| formula | symmetry | system | theory | remark | γ_surf [J m⁻²] |
|---|---|---|---|---|---|
| monoclinic Sc2AlN3 (100) surface | C2/m | 9.2 Å thick film | GGA-PBE | doubtful: it includes the strain energy of another functional's geometry | 2.7 |